MACE-MPA-0 (machine-learned potential) predicts that orthorhombic SrCaPd4Al2 (Pmm2, no. 25) (superlattice, 1/1 stacking) has an arithmetic mean of the Voigt and Reuss shear moduli of 20.83 GPa, a VRH Young's modulus of 54.44 GPa, a highest Gamma-point phonon wavenumber of the calculated cell of 289.5 cm-1, a Voigt-Reuss-Hill Poisson ratio ν_VRH of 0.307, a polycrystalline P-wave velocity of 3.590 km/s and a polycrystalline shear wave velocity of 1.894 km/s.
r2SCAN gives Mn5Fe (Cmmm) (remark: doubtful) an arithmetic mean of the Voigt and Reuss shear moduli of 77.99 GPa, a VRH Young's modulus of 182.6 GPa, a highest Gamma-point phonon wavenumber of the calculated cell of 307.0 cm-1, a Voigt-Reuss-Hill Poisson ratio ν_VRH of 0.171, a polycrystalline P-wave velocity of 5.279 km/s and a polycrystalline shear wave velocity of 3.326 km/s.
EAM (force field) predicts that monoclinic Ti2AgAu (P2/m, no. 10) (superlattice, 2/2 stacking) has an arithmetic mean of the Voigt and Reuss shear moduli of 29.71 GPa, a VRH Young's modulus of 82.35 GPa, a Voigt-Reuss-Hill Poisson ratio ν_VRH of 0.386, a polycrystalline P-wave velocity of 4.139 km/s, a polycrystalline shear wave velocity of 1.784 km/s and a θD from elastic constants of 229.8 K.
SevenNet-l3i5 (machine-learned potential) predicts that orthorhombic CaYPd4Si2P2 (Pmn2_1, no. 31) (superlattice, 2/2 stacking) has an arithmetic mean of the Voigt and Reuss shear moduli of 37.51 GPa, a VRH Young's modulus of 102.3 GPa, a Voigt-Reuss-Hill Poisson ratio ν_VRH of 0.363, a polycrystalline P-wave velocity of 5.180 km/s, a polycrystalline shear wave velocity of 2.399 km/s and a θD from elastic constants of 312.0 K.
PET-OMat-S (machine-learned potential) predicts that orthorhombic Co3Pt (Pmmn, no. 59) has an arithmetic mean of the Voigt and Reuss shear moduli of 88.79 GPa, a VRH Young's modulus of 210.6 GPa, a Voigt-Reuss-Hill Poisson ratio ν_VRH of 0.186, a polycrystalline P-wave velocity of 4.247 km/s, a polycrystalline shear wave velocity of 2.638 km/s and a θD from elastic constants of 377.1 K.
PET-MAD-S 1.6 (machine-learned potential) predicts that tetragonal Ti4WRu3 (P4/mmm, no. 123) has an arithmetic mean of the Voigt and Reuss shear moduli of 84.72 GPa, a VRH Young's modulus of 217.8 GPa, an elastic stiffness constant C11 of 332.5 GPa, an elastic stiffness constant C12 of 96.98 GPa, an elastic stiffness constant C13 of 78.06 GPa and an elastic stiffness constant C33 of 352.7 GPa.
PET-OMAD-S (machine-learned potential) predicts that tetragonal WPd4 (I4/m, no. 87) has an arithmetic mean of the Voigt and Reuss shear moduli of 90.44 GPa, a VRH Young's modulus of 240.3 GPa, an elastic stiffness constant C11 of 329.9 GPa, an elastic stiffness constant C12 of 162.7 GPa, an elastic stiffness constant C13 of 200.2 GPa and an elastic stiffness constant C33 of 321.7 GPa.
PET-OMat-S (machine-learned potential) gives rhombohedral Cr3Mo3Si2 (R-3, no. 148) (superlattice, 2/2 stacking) an arithmetic mean of the Voigt and Reuss shear moduli of 121.9 GPa, a VRH Young's modulus of 311.3 GPa, a Voigt-Reuss-Hill Poisson ratio ν_VRH of 0.277, a polycrystalline P-wave velocity of 7.093 km/s, a polycrystalline shear wave velocity of 3.942 km/s and a θD from elastic constants of 552.7 K.
HSE06 predicts that MgAsP (C222) (2 + 2 superlattice) has an arithmetic mean of the Voigt and Reuss shear moduli of 22.45 GPa, a VRH Young's modulus of 57.87 GPa, a Voigt-Reuss-Hill Poisson ratio ν_VRH of 0.289, a polycrystalline P-wave velocity of 4.880 km/s, a polycrystalline shear wave velocity of 2.659 km/s and a θD from elastic constants of 311.9 K.
r2SCAN gives trigonal ordered Al0.5Ga0.5N (P3m1, no. 156) (superlattice, 1/1 stacking) an arithmetic mean of the Voigt and Reuss shear moduli of 122.1 GPa, a VRH Young's modulus of 305.8 GPa, a Voigt-Reuss-Hill Poisson ratio ν_VRH of 0.252, an empirically predicted hardness HV of 18.44 GPa, a polycrystalline P-wave velocity of 8.809 km/s and a polycrystalline shear wave velocity of 5.074 km/s.
MACE-MPA-0 (machine-learned potential) predicts that Cs3RbSn4Bi2Sb2 (Pm) (2 + 2 superlattice) has an arithmetic mean of the Voigt and Reuss shear moduli of 8.89 GPa, a VRH Young's modulus of 22.74 GPa, a Voigt-Reuss-Hill Poisson ratio ν_VRH of 0.279, a polycrystalline P-wave velocity of 2.330 km/s, a polycrystalline shear wave velocity of 1.290 km/s and a θD from elastic constants of 123.1 K.
rigid-ion Morse (force field) predicts that tetragonal SrCaGe2O6 (P4/mmm, no. 123) (superlattice, 1/1 stacking) has an arithmetic mean of the Voigt and Reuss shear moduli of 113.5 GPa, a VRH Young's modulus of 287.9 GPa, a Voigt-Reuss-Hill Poisson ratio ν_VRH of 0.268, a polycrystalline P-wave velocity of 7.975 km/s, a polycrystalline shear wave velocity of 4.487 km/s and a θD from elastic constants of 671.0 K.
r2SCAN gives tetragonal Rb2CaMgSb2 (P-4m2, no. 115) an arithmetic mean of the Voigt and Reuss shear moduli of 12.16 GPa, a VRH Young's modulus of 30.69 GPa, an elastic stiffness constant C11 of 44.94 GPa, an elastic stiffness constant C12 of 9.62 GPa, an elastic stiffness constant C13 of 13.29 GPa and an elastic stiffness constant C33 of 32.57 GPa.
PET-OMat-S (machine-learned potential) predicts that orthorhombic VMnCr (Cmmm, no. 65) (superlattice, 1/1 stacking) has an arithmetic mean of the Voigt and Reuss shear moduli of 105.7 GPa, a VRH Young's modulus of 269.9 GPa, a Voigt-Reuss-Hill Poisson ratio ν_VRH of 0.277, a polycrystalline P-wave velocity of 6.799 km/s, a polycrystalline shear wave velocity of 3.775 km/s and a θD from elastic constants of 550.1 K.
PET-MAD-S 1.6 (machine-learned potential) predicts that IrIn2Sn2 (Aea2) (1 + 1 superlattice) has an arithmetic mean of the Voigt and Reuss shear moduli of 38.82 GPa, a VRH Young's modulus of 99.97 GPa, a highest Gamma-point phonon wavenumber of the calculated cell of 192.4 cm-1, a Voigt-Reuss-Hill Poisson ratio ν_VRH of 0.287, a polycrystalline P-wave velocity of 3.793 km/s and a polycrystalline shear wave velocity of 2.071 km/s.
SevenNet-0 (machine-learned potential) gives monoclinic PdCuTe4 (P2/m, no. 10) an arithmetic mean of the Voigt and Reuss shear moduli of 6.24 GPa, a VRH Young's modulus of 17.87 GPa, a Voigt-Reuss-Hill Poisson ratio ν_VRH of 0.431, a polycrystalline P-wave velocity of 2.636 km/s, a polycrystalline shear wave velocity of 0.916 km/s and a θD from elastic constants of 105.6 K.